Calculated properties

r2SCAN+rVV10 predicts that monoclinic Pa$_{2}$ICl$_{8}$ (C2/m, #12) has an effective valence band density of states (300 K) of 8.9e+20 per cm³, a splitting between the top valence band and the next same-spin band of 2.06 eV and an absolute energy difference between the majority- and minority-spin VBMs of 2.09 eV. r2SCAN+rVV10 gives La4As3Se (I4/mmm) a bare intraband plasma frequency ħω_p of 3.23 eV, a lowest bare plasma energy over all polarisations of 3.11 eV, an energy of the lowest plasmon mode of 1.04 eV, a photon-energy span of the clear window above the plasmon of 0.39 eV, a total solar absorptance of an opaque surface of 66 % and a visible light transmission (VLT) through a 10 nm film of 49 %. DFT (r2SCAN) gives monoclinic Zn$_{2}$Au$_{8}$Ca (C2/m, #12) a R at λ = 450 nm of 65 %, a R at λ = 550 nm of 71 %, a R at λ = 633 nm of 73 % and a R at λ = 650 nm of 73 %. DFT (r2SCAN) predicts that Y4CoGa (C2/c) has a stiffness coefficient c$_{44}$ of 28.1 GPa, a stiffness coefficient c$_{55}$ of 18.0 GPa, a stiffness coefficient c$_{66}$ of 5.5 GPa, a stiffness coefficient c$_{15}$ of 13.6 GPa, a stiffness coefficient c$_{25}$ of 2.7 GPa and a stiffness coefficient c$_{35}$ of -4.7 GPa. DFT (r2SCAN) gives cubic ZnO$_{2}$ a ⟨q$_{Bader}$⟩(Zn) of 1.39 e and a ⟨q$_{Bader}$⟩(O) of -0.70 e. DFT (r2SCAN) predicts that NaCaF3 (Pnma) has a minimum calcium–fluorine bond distance d$_{min}$ of 2.23 Å and a minimum sodium–fluorine bond distance d$_{min}$ of 2.26 Å. r2SCAN+rVV10 gives monoclinic Cd$_{2}$HgS$_{3}$ (Cc, #9) an average electron effective mass of 0.12 m₀. hybrid DFT (HSE06) gives tetragonal Nb$_{2}$La$_{2}$O$_{5}$S$_{2}$ (I4/mmm, #139) a largest absolute integrated magnetization in any Nb atomic sphere of 0.34 μB and a largest absolute integrated magnetization in any O atomic sphere of 0.10 μB.